Computed values

When the reaction CH3* → CH2* + H* on Mo/Si-terminated tetragonal MoSi2(110) is calculated with optB88-vdW//rev-vdW-DF2 (remark: the same calculation in rev-vdW-DF2 missed its lab check), the barrier height from the adsorbed reactant to the transition state is 0.51 eV.
When the band of the O-H stretch of OH bonded to Zr (the highest in wavenumber of 3 such; one mode per cell) at the reacting site before the step Zr-O-H* + Hf(NMe2)4 → Zr-O-Hf(NMe2)3* + HNMe2 (earlier: ZrCl4 binds at O-H and loses Cl as HCl, then H2O replaces the grafted group's Cl with OH, releasing HCl (three times)) on α-cristobalite SiO2(101) with 4.9 single silanols per nm² (1.6 nm² cell) is calculated with PBEsol (remark: not checked against measurements), the absolute IR intensity A per cell (E-field perpendicular to the surface) is 140 km/mol.
We ran r2SCAN on interstitial O diffusion in hexagonal Al1 N1 Ti2 (P6$_3$/mmc, no. 194) (at the highest saddle for diffusion within the (001) plane, O next to 2 Al and 1 Ti) and found that its O Bader charge is -1.67 e and its Bader atomic volume of oxygen is 12.2 Å3.
When the second transition state in the aqueous cleavage of the Ge-Si bond of GeH(SiH3)2-SiH3 (a cluster model of SiGe) by F⁻ with NH4⁺ (3 further explicit waters, etchant at 1 mol/L, its parts already together, direct path with no adduct; at this point: H transfer) is calculated with B3LYP-D4/C-PCM, the distance between the central Ge and the leaving Si is 4.191 Å and the abs(ν$_{imag}$) is 895 1/cm.
When a Ga atom (bonded to 4 O; 3.55 Å from the defect) at interstitial H (charge -1; as a hydroxyl; nearest metals Zn at 2.4 Å, Zn at 2.5 Å, In at 2.7 Å, In at 2.9 Å and In at 3.0 Å) in In-Ga-Zn oxide (amorphous, 2:1:2 metal atomic ratio) is calculated with r2SCAN (remark: such values missed their lab check; a learned potential made the glass; it may ionize in a larger cell; metals trap two of the electrons, and in HSE06 such forms are almost never as stable as charge +1; includes a lasting rearrangement of the glass), the C_Q(⁷¹Ga) is 19.4 MHz and the quadrupolar asymmetry parameter η$_Q$ is 0.31.
When the band of the bend of OH bonded to two Al (mixed with the antisymmetric Mo-F stretch of F bonded to Mo; the 7th highest in wavenumber of 7 such; one mode per cell) at the reacting site before the step O-H* + (O)2MoF4* → (O)3MoF3* + HF (earlier: MoF6 binds at O-H and loses F as HF, then the grafted group loses F as HF to another O-H) on hydroxylated α-Al$_2$O$_3$(0001) surface with 15.3 bridging OH groups per nm² (1.4 nm² cell) is calculated with PBEsol (remark: such values missed their lab check in r2SCAN+rVV10; less sure, as it couples to atoms that were held), the harmonic frequency ω is 592 1/cm.
When the reaction CH3CH* → CH3C* + H* on Al-terminated NiAl(100) is calculated with r2SCAN+rVV10//rev-vdW-DF2 (remark: the same calculation in rev-vdW-DF2 missed its lab check), the barrier height from the adsorbed reactant to the transition state is 1.47 eV.
We ran r2SCAN on an O atom (bonded to 2 In, 1 Ga and 1 Zn; 3.30 Å from the defect) at interstitial H (charge +1; as a hydroxyl; nearest metals In at 2.7 Å, In at 2.8 Å, In at 3.0 Å, Ga at 3.2 Å and Ga at 3.3 Å) in low-density amorphous InGaZnO$_4$ (5.53 g/cm³) (remark: not checked against measurements; a learned potential made the glass; includes a lasting rearrangement of the glass; without the cell's charged background, about 0.2 eV higher per unit of positive charge; with the core hole its sign may differ) and found that its ΔE$_B$(O 1s, initial state) with respect to the pristine-film O average is 0.05 eV and its initial-state chemical shift of the O 1s XPS binding energy from the same atom's defect-free value is 0.78 eV.
We ran r2SCAN on a native O interstitial paired with Y at the La position in hexagonal La$_2$O$_3$ (charge -2, on the O site with 4 La at 2.37 to 2.45 Å) and found that its Bader atomic charge at a single O site (distance to defect centre: 6.2 Å) is -1.39 e.
We ran HSE06 on a substitutional N impurity paired with a substitutional Be impurity in cubic diamond (C) (charge +1, spin 1, about C3v symmetry, nucleus: Be with 1 N at 1.59 Å and 3 C at 1.71 Å, part of the defect, 1.71 Å from the atom with the most spin) and found that its A$_{iso}$(⁹Be) is 3.18 MHz, its ⁹Be anisotropic hyperfine parameter b (A∥ = a + 2b) is 1.89 MHz, its quadrupole interaction constant eQV_zz/h for ⁹Be is -0.62 MHz, its electric field gradient asymmetry parameter is 0.00, its Voronoi spin population of the atom is 0.224 electrons and its atomic s spin population ρ$_s$ (PAW sphere) is -0.001 electrons.
When an O atom (in C5H2F6O2; bonded to H and C; donating an H bond to O) of reacted hexafluoroacetylacetone (enol) (inserted into a surface Ge-Si bond) on Si0.5Ge0.5(100), with OH on each dimer's Si and H on its Ge, on alternate sides of the row (coverage 0.82 per nm²) is calculated with r2SCAN+rVV10 (remark: one random arrangement of the alloy; other products may be lower), the r(O-H) is 0.97 Å, the r(O-C) is 1.34 Å, the H···O distance of the donated hydrogen bond is 1.86 Å and the vertical distance above the highest heavy atom of the adsorbate-free surface is 1.8 Å.
When Zn2SnO4 (P4122) with Ti on 6.25% of the Zn sites (1.5×10²¹ cm⁻³) (periodic array of neutral dopants, site beside 6 O, at the undoped r2SCAN lattice, site symmetry 2, no spin-orbit coupling) is calculated with r2SCAN (remark: not checked against measurements), the magnetic moment per impurity atom is 1 Bohr magnetons, the local magnetic moment of Ti is 0.86 Bohr magnetons and the magnetic moment μ$_{NN}$ on the neighbors of Ti is -0.03 Bohr magnetons.